NaV6O15 in Cm, no. 8
functional: r²SCAN
volume per atom: 11.9 Å^3/atom

Li2BiO2(IO3) in Pnnm, no. 58
functional: r²SCAN+rVV10
magnetic moment per atom: 0.00 μ_B/atom

Mn2Ir2Al in I4/mmm
functional: r²SCAN
theoretical bandgap energy: 0.00 eV

YThCo2 in I41md, no. 109
functional: r²SCAN
volume per atom: 20.9 Å^3/atom

Li4Ca2MgSi2N6 in C2/m, no. 12
functional: r²SCAN
ρ_calc: 2.82 g/cc
E_hull (compound itself excluded from the hull): -12 meV atom⁻¹
cohesive energy per atom: 4.49 eV atom⁻¹

CsRb3MgCr3Cl12 in R-3, no. 148
functional: r²SCAN+rVV10
B0: 37 GPa

Ca2LaSe in P4/nmm, no. 129
functional: r²SCAN
ρ_calc: 3.44 g/cc
cohesive energy per atom: 3.73 eV atom⁻¹
N(EF): 0.629 per eV per atom

copper metasilicate (CuSiO3) in Pmma, no. 51
functional: r²SCAN+U
elastic shear modulus: 29 GPa
Young's modulus of elasticity: 73 GPa

Mn2Pd2Al in I4/mmm, no. 139
functional: r²SCAN
ρ_calc: 8.01 g/cc
E_hull (compound itself excluded from the hull): 8 meV atom⁻¹
cohesive energy per atom: 4.23 eV atom⁻¹
N(EF): 0.35 per eV per atom

AgScIr2O6 in C2/m, no. 12
functional: r²SCAN
ρ_calc: 8.88 g/cc
E_hull (compound itself excluded from the hull): 49 meV atom⁻¹
cohesive energy per atom: 5.34 eV atom⁻¹
N(EF): 0.33 per eV per atom

VWN3 in Pmc21, no. 26
functional: r²SCAN
ρ_calc: 9.29 g/cc
cohesive energy per atom: 5.96 eV atom⁻¹
N(EF): 0.077 per eV per atom

TiCo3B in P4/mbm
functional: r²SCAN
volume per atom: 10.4 Å^3/atom